crystal & symmetry & case & theory & remark & workfunction [eV] \\
\hline
monoclinic intermetallic Ag5Al6(100) & C2/m & 9.3 Å film & MS0 & - & 4.1 \\
orthorhombic sodium iron fluoride NaFeF3(100) & Pnma & 11.3 Å film & GGA-PBEsol & - & 3.7 \\
intermetallic Sc2NiGa & - & (110) surface slab, about 9 Å thick (on the ordered crystal's own axes) & r²SCAN & - & 3.8 \\
MgMnCu2S4 & I-42m & (100) surface, 10.6 Å film & r2SCAN+rVV10 & - & 5.4 \\
NbMoN2 & P63/mmc & (11-20) surface, 5.8 Å film & r²SCAN & - & 3.7 \\
trigonal intermetallic CoNi2Ga6(10-10) & P-3m1 & 6.9 Å film & GGA-PBEsol & - & 4.5 \\
L12-ordered Cu3Ag(111) & - & 6.4 Å film & HSE & doubtful & 4.5 \\
scandium molybdenum carbide ScMoC2 & - & (11-20) surface slab, about 8 Å thick (on the ordered crystal's own axes), with Lu for the outermost Sc & GGA-PBEsol & - & 3.6 \\
hafnium tantalum carbide Hf5TaC6 & - & (010) surface slab, about 15 Å thick ({110} on the underlying cubic axes) & HISS & - & 3.3 \\
Ti3Te & Pm-3m & (111) surface, 9.4 Å film & GGA-PBEsol & - & 3.9 \\
tetragonal intermetallic Ti4MnIr(110) & P4/mmm & 8.5 Å film & r²SCAN & doubtful & 4.3 \\
tetragonal intermetallic Ca4Mg(110) & I4/m & 13.6 Å film & HSE & - & 2.8 \\
trigonal Sc3GeS2(11-20) & P-3m1 & 3.7 Å film & GGA-PBEsol & - & 3.7 \\
rhombohedral titanium gold carbide Ti2Au2C(10-11) & R-3m & 10.5 Å film & HSE & - & 3.7 \\
Hf5NbFe4 & P4/mmm & (101) surface, 12.2 Å film & r²SCAN & - & 3.9 \\
GaSnTe & R-3m & sheet, 1 layer & vdW-DF3-opt1 & - & 4.4 \\
monoclinic ZrHf3S4Te4 & Pm & nanosheet, 2 layers & mBEEF & - & 5.2 \\
tetragonal intermetallic LaYAuZn(110) & P4mm & 5.1 Å film & SCAN+rVV10 & - & 3.2 \\
monoclinic intermetallic Nb3WMo6(010) & P2_1/m & 8.9 Å film & HSE12s & - & 4.5 \\
tetragonal intermetallic Pd2Al(101) & I4/mmm & 14.1 Å film & DFT-LDA & - & 4.8 \\
monoclinic intermetallic TiMo8(010) & C2/m & 6.6 Å film & r²SCAN & - & 4.7 \\
B1 UAs(001) & - & 11.4 Å film & GGA-PBEsol & - & 3.8 \\
monoclinic intermetallic SrAg3Ga2(110) & C2/m & 8.2 Å film & GGA-PBEsol & - & 3.4 \\
rhombohedral intermetallic RhCu5(10-10) & R32 & 7.6 Å film & GAM & - & 4.3 \\
tetragonal intermetallic W3MoCr2(110) & P4/mmm & 6.5 Å film & HSE & - & 4.9 \\
orthorhombic Hf4CN(010) & Cmmm & 15.1 Å film & GGA-PBEsol & - & 3.5 \\
scandium gallium nitride Sc3Ga2N5 & - & (001) surface slab, about 8 Å thick ({110} on the underlying cubic axes), with Sb for the outermost N & MVS & - & 4.9 \\
YSc4Hf & Amm2 & (110) surface, 8.3 Å film & HSE & - & 3.2 \\
Pt3Ni5 & P4/mmm & (110) surface, 5.6 Å film & GGA-PBEsol & - & 5.4 \\
tetragonal intermetallic MgAg2Cu(100) & I-4m2 & 3.9 Å film & r²SCAN & doubtful & 4.0 \\
ZrPd2Au & I4/mmm & (100) surface, 8.1 Å film & r²SCAN & - & 4.3 \\
cubic strontium lanthanum gold germanide SrLaAuGe(110) & F-43m & 7.9 Å film & BEEF-vdW & - & 3.3 \\